Calculated properties

r2SCAN+rVV10 run on SnSi2O6 (C2) finished: hole mass (harmonic mean over directions) = 2.863 m_e
DFT (PBE) run on SnSi5C6 (Cm), -2% biaxial strain in the (001) plane finished: hole mass (harmonic mean over directions) = 0.499 m_e, energy relative to the unstrained cell = 15.03 meV/atom, mean in-plane stress, positive in tension = -11.06 GPa
BLYP run on GeSiN2O (Cc), -2% uniaxial strain along [010] finished: hole mass (harmonic mean over directions) = 1.832 m_e, energy relative to the unstrained cell = 2.709 meV/atom, uniaxial stress, positive in tension = -3.072 GPa
DFT (PBE) run on YScIn2N4 (P2/m) (remark: doubtful) finished: hole mass (harmonic mean over directions) = 0.615 m_e